Calculated properties

Li3O4Pt in No. 13 by r2SCAN meta-GGA => d_NN(Pt–O) 1.94 angstrom, d_NN(Li–O) 2.01 angstrom
MgTiZn2 in No. 123 by r2SCAN meta-GGA => incompressibility 83 GPa
BaIn2Pd4Sr in No. 187 by r2SCAN meta-GGA => reflectance dip wavelength 440 nm, reflectance at the dip 40 %
AgAlS4Zn2 in No. 121 by r2SCAN meta-GGA => V_zz(Al) -0.81 ×10²¹ V/m², asymmetry parameter η of the Al EFG tensor 0.00, absolute value of the nuclear quadrupole coupling constant of aluminum 2.88 MHz, highest ν_NQR(Al) 0.865 MHz, V_zz(S) -4.40 ×10²¹ V/m², asymmetry parameter η of the S EFG tensor 0.09
MgGa2SiAs4 in I-42m by r2SCAN meta-GGA => conduction-band density-of-states effective mass 0.16 mₑ, effective density of states in the conduction band at room temperature 1.5e+18 cm^-3, splitting between the lowest and second-lowest conduction bands 0.47 eV, hole eff. mass 0.44 mₑ, hole DOS effective mass 0.60 mₑ, N_v at room temperature 1.2e+19 cm^-3
O12PbPu3Tl2 in No. 5 by r2SCAN meta-GGA => splitting between the top valence band and the next same-spin band 0.18 eV
Mg14SiY in No. 38 by r2SCAN meta-GGA => lightness (L*) 92, CIELAB a* (+ red, − green) -1, color parameter b* 0.00, CIELAB chroma 1
F3FeTl in No. 65 by r²SCAN+U => conduction-band density-of-states effective mass 0.85 mₑ, effective density of states in the conduction band at room temperature 1.9e+19 cm^-3, energy separation to the next conduction band of the same spin 0.78 eV, hole DOS effective mass 30 mₑ, N_v at room temperature 4.2e+21 cm^-3, splitting between the top valence band and the next same-spin band 1.82 eV
Li6O6W in No. 148 by r2SCAN meta-GGA => E_form -2.31 eV per atom
Mg2CoRhSb2 in Ibam by r2SCAN meta-GGA => density of states at the Fermi energy including spin-orbit interaction 0.39 per eV per atom
BaN3W in No. 5 by r²SCAN shifted to the HSE06 gap => refractive index in the long-wavelength limit 2.60, electronic part of the relative permittivity (ε_el) 6.74, refractive index at 589 nm 3.10, long-wavelength Δn 0.626, birefringence Δn at 589 nm 1.415, direct absorption edge (α = 1 μm⁻¹) 2.25 eV
Ag8Ca3In in No. 160 by r2SCAN meta-GGA (remark: metallic, and in good metals electrons carry most of the heat) => ratio of bulk modulus to shear modulus 2.87, v_l 3.67 km/s, shear sound velocity 1.79 km/s, v_m 2.01 km/s, θ_Debye 216 K, minimum lattice thermal conductivity κ_min 0.53 W/(m·K)
Zr2Ni6Ga in P-3m1 by r2SCAN meta-GGA => resistivity–mean free path product along the worst axis 16.7 ×10⁻¹⁶ Ω m²
Cl6PuRbV in No. 163 by r²SCAN+U+rVV10 => Pu-projected spin moment magnitude from a calculation with spin-orbit coupling 4.53 Bohr magnetons, V-projected spin moment magnitude from a calculation with spin-orbit coupling 2.49 Bohr magnetons
Al4BaLa in No. 216 by r2SCAN meta-GGA => average partial charge on barium by Bader partitioning 0.90 e, average partial charge on lanthanum by Bader partitioning 1.15 e, average partial charge on aluminum by Bader partitioning -0.51 e
AlCrRu2 in No. 123 by r2SCAN meta-GGA => E_form -0.37 eV per atom
AlLiSb2Sr in No. 156 by r²SCAN+SOC => spin splitting ΔE_VB 0.00 meV, CB spin splitting 0.00 meV, SOC-induced spin-splitting parameter α (conduction band) 0.17 eV Å
Mo8V in No. 139 by r2SCAN meta-GGA => d_NN(V–Mo) 2.70 angstrom, minimum Mo–Mo interatomic distance 2.71 angstrom
LaNi4Sn12 in No. 204 by r2SCAN meta-GGA => density of states at the Fermi energy including spin-orbit interaction 0.39 per eV per atom
Ag5Se in No. 65 by r2SCAN meta-GGA => E_form -0.02 eV per atom
PZT 50/50 in No. 9 by r2SCAN meta-GGA => Bader volume averaged over Pb sites 20.4 Å3, Bader volume averaged over Zr sites 10.0 Å3, Bader volume averaged over Ti sites 7.2 Å3, Bader volume averaged over O sites 13.1 Å3
GePdSr in No. 198 by r2SCAN meta-GGA => bare Drude plasma energy 2.47 eV, lowest plasmon energy 11.96 eV, solar absorptance at zero transmittance 47 %, visible light transmittance of a 10 nm film 27 %, average interband contribution to Im(ε) in the 800–2500 nm range 30
Co2In2PdSc5 in No. 127 by r2SCAN meta-GGA => g(E_F) 0.56 per eV per atom
AgCu2Pd6 in No. 69 by r2SCAN meta-GGA => reflectance at 450 nm 58 %, reflectance at 550 nm 64 %, reflectance at 633 nm 67 %, reflectance at 650 nm 68 %
U3Co3Sb4 in I-43d by r2SCAN meta-GGA => ρ_calc 11.1 g/cm³
BiC2InY4 in No. 187 by r2SCAN meta-GGA => bare Drude plasma energy 3.96 eV, smallest principal value of unscreened ħω_p 0.30 eV, lowest plasmon energy 13.34 eV, quasi-static Q_LSPR (−ε_1/ε_2) at 633 nm 0.01, solar absorptance at zero transmittance 49 %, visible light transmittance of a 10 nm film 40 %
NaLiTl2Cl4 in Imma by r²SCAN+rVV10 => average partial charge on sodium by Bader partitioning 0.88 e, average partial charge on lithium by Bader partitioning 0.93 e, average partial charge on thallium by Bader partitioning 0.71 e, average partial charge on chlorine by Bader partitioning -0.81 e
Ga2LaRh in No. 63 by r2SCAN meta-GGA => interband ε_2 at 3 eV 13, interband ε_2 at 5 eV 8.3
Cs2PaPr2S6 in No. 12 by r²SCAN+rVV10 shifted to the HSE06 gap => refractive index in the long-wavelength limit 2.11, electronic part of the relative permittivity (ε_el) 4.46, refractive index at 589 nm 2.28, long-wavelength Δn 0.173, birefringence Δn at 589 nm 0.509, direct absorption edge (α = 1 μm⁻¹) 1.89 eV
dashkovaite (magnesium formate dihydrate) by r²SCAN+rVV10 shifted to the HSE06 gap => refractive index in the long-wavelength limit 1.51, electronic part of the relative permittivity (ε_el) 2.28, refractive index at 589 nm 1.52, long-wavelength Δn 0.072, birefringence Δn at 589 nm 0.077, Abbe's number 65
Co2FeGaN in No. 123 by HSE06 hybrid DFT => calculated band gap 0.00 eV
Heusler Co2SiTi by r²SCAN+SOC => m_orb(Co) for M ∥ a 0.024 Bohr magnetons, m_orb(Ti) for M ∥ a -0.010 Bohr magnetons